Calculated properties

At the PBEsol level, Ca₄TiSiO₈ [Cmmm, orthorhombic] (remark: doubtful) shows a harmonic mean of the directional hole effective masses of 1.315 m₀.